Calculated properties

nickel oxide (Ni5O6) (#12), (10-1) facet by RPBE (remark: on (10−1), next to Ni and O) → DFT-RPBE H2 dissociation barrier starting from the gas-phase molecule 0.60 eV, RPBE transition-state energy for H2 dissociation 0.60 eV, dissociative chemisorption energy of H2 with fragments on neighbouring sites at the RPBE level -0.29 eV
SrPdBi2 intermetallic (#129), (101) facet by RPBE (remark: on (101), next to Pd) → DFT-RPBE H2 dissociation barrier starting from the gas-phase molecule 0.73 eV, RPBE transition-state energy for H2 dissociation 0.73 eV
Fe4Co intermetallic (#139), (110) facet by RPBE (remark: on (110), nearest to Fe) → DFT-RPBE H2 dissociation barrier starting from the gas-phase molecule 0.097 eV
zirconium copper germanide (ZrCuGe) (#62), (210) facet by RPBE (remark: on (210), next to Cu and Zr) → DFT-RPBE H2 dissociation barrier starting from the gas-phase molecule 0.278 eV, DFT-RPBE H2 dissociation barrier relative to the adsorbed molecule 0.47 eV, RPBE transition-state energy for H2 dissociation 0.28 eV, dissociative chemisorption energy of H2 with fragments on neighbouring sites at the RPBE level -0.54 eV
copper zinc indium sulfide (Cu2ZnIn2S5) (#8), (010) facet by RPBE (remark: on (010), nearest to In and S) → DFT-RPBE H2 dissociation barrier starting from the gas-phase molecule 0.62 eV, RPBE transition-state energy for H2 dissociation 0.62 eV
palladium mercury phosphide (Pd20Hg3P6) (#225), (111) facet by RPBE (remark: on the Pd6Hg side of (111), next to Pd) → DFT-RPBE H2 dissociation barrier starting from the gas-phase molecule 0.48 eV, RPBE transition-state energy for H2 dissociation 0.48 eV, dissociative chemisorption energy of H2 with fragments on neighbouring sites at the RPBE level 0.09 eV
GaAlSb2 (R3m), (11-20) surface by RPBE (remark: on (11−20), next to Al and Sb) → DFT-RPBE H2 dissociation barrier starting from the gas-phase molecule 1.08 eV, RPBE transition-state energy for H2 dissociation 1.08 eV, dissociative chemisorption energy of H2 with fragments on neighbouring sites at the RPBE level 0.45 eV
Y4C7 (P21/c), (10-2) surface by RPBE (remark: on (10−2), next to C and Y) → DFT-RPBE H2 dissociation barrier starting from the gas-phase molecule 0.37 eV, RPBE transition-state energy for H2 dissociation 0.37 eV, dissociative chemisorption energy of H2 with fragments on neighbouring sites at the RPBE level -0.42 eV
orthorhombic IrSi, (011) facet by RPBE (remark: on (011), next to Ir) → DFT-RPBE H2 dissociation barrier starting from the gas-phase molecule 0.22 eV, RPBE transition-state energy for H2 dissociation 0.22 eV, dissociative chemisorption energy of H2 with fragments on neighbouring sites at the RPBE level 0.05 eV
erbium palladium silicide (ErPd2Si2) (#139), (103) facet by RPBE (remark: on (103), next to Er and Si) → DFT-RPBE H2 dissociation barrier starting from the gas-phase molecule 0.46 eV, DFT-RPBE H2 dissociation barrier relative to the adsorbed molecule 0.56 eV, RPBE transition-state energy for H2 dissociation 0.46 eV, dissociative chemisorption energy of H2 with fragments on neighbouring sites at the RPBE level -0.59 eV
Sb2 Sc3 Se1 (#71), (010) facet by RPBE (remark: on (010), next to Sb and Sc) → DFT-RPBE H2 dissociation barrier starting from the gas-phase molecule 1.403 eV, RPBE transition-state energy for H2 dissociation 1.40 eV
HfPtZn2 intermetallic (#63), (010) facet by RPBE (remark: on (010), nearest to Zn) → DFT-RPBE H2 dissociation barrier starting from the gas-phase molecule 0.49 eV, RPBE transition-state energy for H2 dissociation 0.49 eV
ScNi4P3 (P4/mmm), (102) surface by RPBE (remark: on (102), next to Ni) → DFT-RPBE H2 dissociation barrier starting from the gas-phase molecule 0.62 eV, RPBE transition-state energy for H2 dissociation 0.62 eV